We ran OFR2 on Ag4Hg2Ge2PS7 in C2 (middle dopant–dopant configuration) (remark: doubtful: it includes the strain energy of another functional's geometry) and found that its pair binding energy (negative = bound) is 0.022 eV.
When a Vac_Pt^{0} center in VPt2Pd6 in Fmmm (27-atom host supercell) is calculated with BEEF-vdW, the density of states N(E) averaged over approximately EF ± 0.4 eV is 1.020 states/eV per atom.